DFT results

formula & symmetry & lab value & method & result \\
\hline
monoclinic InAl3O6 & Pm & - & DFT-PBEsol & average electron effective mass 0.50 m₀ \\
hexagonal AuSe & P63/mmc & - & DFT-PBE & DOS within ~0.2 eV of EF 0.652 states/eV per atom \\
tetragonal Sr2ZrHfO6 & P4/mmm & - & AM05 & cell volume per atom 14 Å^3/atom \\
rhombohedral WS2 & - & WS2 (P63/mmc): Young's modulus 302.4 GPa (monolayer) & DFT (LDA) & shear modulus (VRH average) 51.95 GPa; isotropic Young's modulus in the Voigt–Reuss–Hill (VRH) scheme 124.9 GPa; elastic tensor component C11 270.8 GPa; elastic tensor component C12 63.68 GPa; elastic tensor component C13 19.91 GPa \\